| compound | symmetry | theory | result | lab value |
|---|---|---|---|---|
| Hf4ZnTl2C2 | R3m | DFT (r2SCAN) | density ρ 12.42 g cm⁻³; formation energy with respect to competing phases 153 meV atom⁻¹; cohesive energy (E_coh) 5.65 eV per atom; total density of states (TDOS) at EF 0.50 per eV per atom | - |
| Hf2NiAl3 | R-3m | DFT (r2SCAN) | density ρ 8.53 g cm⁻³; formation energy with respect to competing phases 11 meV atom⁻¹; cohesive energy (E_coh) 5.28 eV per atom; total density of states (TDOS) at EF 0.32 per eV per atom | - |
| Ba35GdGe16O4 | Pm | DFT (r2SCAN) | density ρ 5.11 g cm⁻³; formation energy with respect to competing phases 52 meV atom⁻¹; cohesive energy (E_coh) 3.57 eV per atom; total density of states (TDOS) at EF 0.00 per eV per atom | - |
| Ba2Si2Te | Fd-3m | DFT (r2SCAN) | density ρ 3.66 g cm⁻³; formation energy with respect to competing phases 247 meV atom⁻¹; cohesive energy (E_coh) 4.01 eV per atom | - |
| Ag2HfI2Cl4 | P-1 | r2SCAN+rVV10 | density ρ 5.24 g cm⁻³; formation energy with respect to competing phases 91 meV atom⁻¹; cohesive energy (E_coh) 3.59 eV per atom | - |
| GeBr2 | P-3m1 | r2SCAN+D4 | density ρ 4.33 g cm⁻³; formation energy with respect to competing phases 27 meV atom⁻¹ | - |
| BiAsO4 | P21/m | r2SCAN+rVV10 | density ρ 6.67 g cm⁻³; formation energy with respect to competing phases 30 meV atom⁻¹; cohesive energy (E_coh) 4.30 eV per atom | BiAsO4 (rooseveltite, monazite type, P21/c): density = 7.21 g/cm³ (from X-ray cell) |
| NaNiAsO4 | R-3 | r2SCAN+U | density ρ 3.91 g cm⁻³; formation energy with respect to competing phases -9 meV atom⁻¹ | - |
| Ce8Pt2ZrO20 | C2/m | r2SCAN+U | density ρ 7.83 g cm⁻³; formation energy with respect to competing phases 48 meV atom⁻¹ | - |
| Ti9GeO20 | I-4 | r2SCAN+U | density ρ 4.01 g cm⁻³; formation energy with respect to competing phases 10 meV atom⁻¹ | - |
| LuHf2Pt3SnGeBi | C2221 | DFT (r2SCAN) | density ρ 13.00 g cm⁻³; formation energy with respect to competing phases 44 meV atom⁻¹; cohesive energy (E_coh) 5.88 eV per atom | - |
| Cs2PtSe2 | Immm | r2SCAN+rVV10 | density ρ 6.51 g cm⁻³; formation energy with respect to competing phases -71 meV atom⁻¹; cohesive energy (E_coh) 3.69 eV per atom | - |
| CdSb2O6 | P312 | DFT (r2SCAN) | density ρ 6.64 g cm⁻³; formation energy with respect to competing phases 10 meV atom⁻¹; cohesive energy (E_coh) 4.11 eV per atom | - |
| NaAlB4 | P6/mmm | DFT (r2SCAN) | density ρ 2.64 g cm⁻³; formation energy with respect to competing phases 104 meV atom⁻¹; cohesive energy (E_coh) 4.93 eV per atom; total density of states (TDOS) at EF 0.23 per eV per atom | - |
| HfTaB3 | Cmcm | DFT (r2SCAN) | density ρ 12.51 g cm⁻³; formation energy with respect to competing phases 18 meV atom⁻¹; cohesive energy (E_coh) 7.55 eV per atom; total density of states (TDOS) at EF 0.14 per eV per atom | - |
| KGd2H2S2 | R-3m | DFT (r2SCAN) | density ρ 4.92 g cm⁻³; formation energy with respect to competing phases 31 meV atom⁻¹; cohesive energy (E_coh) 4.30 eV per atom; total density of states (TDOS) at EF 0.29 per eV per atom | - |